Computed values

With RPBE on rescaled r²SCAN geometries, we obtain for interstitial F in Hf (P63/mmc) (most stable site, F next to 6 Hf, F taken from F2 gas) (remark: not checked against measurements) a solution energy without ZPE correction of -3.01 eV and an E_sol incl. r2SCAN ZPE of -2.99 eV.
Calculations on an excess Ir atom in BPSG with B:P:Si = 3:2:14 (charge 0, mean over cells' lowest sites) with DFT-r2SCAN (remark: not checked against measurements; the glass is a bond-switching model) yield a solution energy with respect to elemental bulk Ir of 4.13 eV and a solution energy relative to a free iridium atom of -2.98 eV.
Calculations on Ta_Zr in ZrB2 (No. 191) (rich limits set by the pure elements or spontaneous vacancies, ignoring other compounds) with PBEsol on r²SCAN geometries (remark: not checked against measurements; may not be converged with the cell's size) yield a defect formation energy of dissolved Ta, Zr-rich chemical potentials, bulk Ta reference of 0.90 eV and a defect formation energy of dissolved Ta, B-rich chemical potentials, bulk Ta reference of -2.34 eV.
Calculations on an extra Ag atom in amorphous phosphosilicate with eight Si per P (charge +2, Fermi level at mid-gap, mean over cells' lowest sites) with DFT-r2SCAN (remark: not checked against measurements; the glass is a bond-switching model; charge or spin leaves the guest in some cells) yield a solution energy with respect to elemental bulk Ag of 5.08 eV and a solution energy relative to a free silver atom of 2.21 eV.
With RPBE on r²SCAN geometries, we obtain for K on Si's site in IrSi (Pnma) (remark: not checked against measurements; may not be converged with the cell's size) a K impurity formation energy, referenced to bulk K and bulk Si of 6.14 eV.
With RPBE on r²SCAN geometries, we obtain for Ir_C in NbC (No. 225) (remark: not checked against measurements; the ideal crystal is unstable in this method) a defect formation energy of dissolved Ir, carbon chemical potential from diamond, Ir from its bulk of 4.18 eV.
With DFT-r2SCAN, we obtain for an extra Sr atom in amorphous phosphosilicate with eight Si per P (charge +2, Fermi level at mid-gap, mean over cells' lowest sites) (remark: not checked against measurements; the glass is a bond-switching model) a solution energy with respect to elemental bulk Sr of -3.04 eV and a solution energy relative to a free strontium atom of -4.87 eV.
With RPBE on r²SCAN geometries, we obtain for Mg_Hf in HfN (No. 225) (remark: not checked against measurements) a Mg impurity formation energy, referenced to bulk Mg and bulk Hf of 0.64 eV.
With RPBE on rescaled r²SCAN geometries, we obtain for Cl_i in V2AlC (No. 194) (most stable site, Cl next to 3 Al and 2 V, Cl taken from Cl2 gas) (remark: not checked against measurements) a solution energy without ZPE correction of 3.43 eV and an E_sol incl. r2SCAN ZPE of 3.47 eV.
With r²SCAN+rVV10 on r²SCAN geometries, we obtain for an added Ti atom in a-LaAlO3 (charge +1, Fermi level at mid-gap, mean over cells' lowest sites) (remark: not checked against measurements; a learned potential made the glass; charge or spin leaves the guest in some cells) a solution energy with respect to elemental bulk Ti of -0.60 eV and a solution energy relative to a free titanium atom of -5.47 eV.
Calculations on one NH3 molecule in x = 1.5 composition of a-SiOₓ modeled by Si44O66 (at one cell's lowest site, centred 2.2 Å from the nearest atom of the undisturbed glass, closest contact N to Si 1.96 Å) with r²SCAN on r²SCAN+rVV10 geometries (remark: not checked against measurements; the glass is a bond-switching model) yield a dissolution energy (referenced to the free gas, negative if favorable) of -0.49 eV.
With PBEsol on r²SCAN geometries, we obtain for W_Ta in Ta4N5 (No. 87) (rich limits set by the pure elements or spontaneous vacancies, ignoring other compounds) (remark: not checked against measurements) a defect formation energy of dissolved W, Ta-rich chemical potentials, bulk W reference of 2.11 eV and a defect formation energy of dissolved W, N-rich chemical potentials, bulk W reference of -0.73 eV.
With r²SCAN+rVV10 on rescaled r²SCAN geometries, we obtain for F_i in Ti2CN (No. 141) (most stable site, F takes a site of N and pushes that atom out, F next to 6 Ti and 2 C and 1 N, one N atom moved from its own site to a site of C, host C displaced off the lattice sites, F taken from HF with release of H2) (remark: not checked against measurements; the lowest interstitial has a host atom off its site, which may take a high barrier to reach; in the undisturbed crystal it would dissolve less, bind to vacancies much more strongly and perhaps move faster) a solution energy without ZPE correction of 3.89 eV and an E_sol incl. r2SCAN ZPE of 3.84 eV.
Calculations on Nb on Al's site in Ti2AlC (P63/mmc) with RPBE on r²SCAN geometries (remark: not checked against measurements) yield a Nb impurity formation energy, referenced to bulk Nb and bulk Al of 1.74 eV.
Calculations on Os on N's site in Nb2N (P-31m) (the lowest of the inequivalent sites) with PBEsol on r²SCAN geometries (remark: not checked against measurements) yield a solution energy of Os relative to bulk Os and N2 of 7.87 eV.
With PBEsol on rescaled r²SCAN geometries, we obtain for C trapped at a vacancy of Si in TaSi2 (P6222) (C next to 5 Si and 5 Ta, including the vacancy's formation, C taken from diamond, removed Si referred to the pure element) (remark: not checked against measurements) a solution energy without ZPE correction of 3.52 eV.